DFT-r2SCAN run on YScAu(010) surface (space group Pnma, orthorhombic) finished: workfunction = 3.49 eV
DFT-PBE run on La₃Ac(111) surface (space group Pm3̄m, cubic) finished: workfunction = 3.13 eV
DFT-r2SCAN run on Ba₃Ir₂Ga(101̄0) surface (space group P3̄1m, trigonal) finished: workfunction = 2.54 eV
DFT-r2SCAN run on Ac₂MgNi₂(310) surface (space group P4/mbm, tetragonal), spin-paired calculation finished: workfunction = 2.96 eV
DFT-r2SCAN run on Li2La3Rh7 (space group R-3m), (01-18) surface finished: workfunction = 3.12 eV
DFT-PBE run on Li₂La₂Ge₃(021) surface (space group Cmcm, orthorhombic) finished: workfunction = 3.03 eV
r2SCAN+rVV10 run on BaSrPdBi (space group F-43m), (110) surface finished: workfunction = 2.54 eV
r2SCAN+rVV10 run on Pt₃Tl(111) surface (space group Pm3̄m, cubic) finished: workfunction = 4.79 eV
DFT-r2SCAN run on CuZnS2 (space group P-4m2), (118) surface finished: workfunction = 5.93 eV
DFT-PBE run on ThOs(110) surface (space group Pm3̄m, cubic) finished: workfunction = 3.27 eV
DFT-PBE run on dinickel silicide(110) surface (space group I4/mmm, tetragonal), spin-paired calculation finished: workfunction = 4.86 eV [experimental value: Ni2Si (Pnma): work function = 4.94 eV]
r2SCAN+rVV10 run on TiVRe₂(110) surface (space group Fm3̄m, cubic) finished: workfunction = 4.81 eV
DFT-PBE run on YZrTe(001) surface (space group P4/nmm, tetragonal) finished: workfunction = 2.88 eV
DFT-r2SCAN run on CaAuPb(210) surface (space group Pnma, orthorhombic) finished: workfunction = 3.43 eV
DFT-r2SCAN run on RaPaN₂(0001) surface (space group R3̄m, rhombohedral) finished: workfunction = 2.61 eV
DFT-r2SCAN run on Cu3Au-type Pt₃Zn(111) surface finished: workfunction = 5.19 eV